Q: What does PBEsol give for GaCa2Sr [P4/mmm]?
A: The ρ0λ within the basal plane is 19.03 10⁻¹⁶ Ω m², the ρλ along the c-axis is 13.81 10⁻¹⁶ Ω m², the Poisson's ratio from the Hill-averaged bulk and shear moduli is 0.236, the polycrystalline longitudinal elastic wave velocity vl is 3.799 km s⁻¹, the polycrystalline transverse sound velocity is 2.234 km s⁻¹ and the Debye temperature from elastic wave velocities is 227.1 K.

Q: What does r2SCAN give for PdNiV4 [Cmmm] (+3% biaxial strain in the (001) plane, other dimensions held)?
A: The lowest zone-center optical phonon frequency (negative if imaginary) is 78.67 cm^-1.

Q: What does PBEsol give for Nb2Cu4TlKS8 [Pm] (+2% biaxial strain in the (100) plane)?
A: The strain energy per atom is 2.151 meV per atom and the mean in-plane stress (negative in compression) is 0.695 GPa.

Q: What does r2SCAN give for Ni2B [I4/mcm]?
A: The lattice parameter a is 4.927 Å, the lattice parameter c is 4.214 Å, the density is 8.323 g cm⁻³, the average nearest-neighbor distance is 2.111 Å, the minimum first-shell distance around Ni is 2.113 Å and the longest center-to-vertex distance in the Ni coordination polyhedron is 2.685 Å.
In experiments on Ni2B (I4/mcm), a = 4.99, c = 4.245 Å (CuAl2 type (C16), X-ray diffraction) and the density is 8.03 g/cm³ (X-ray).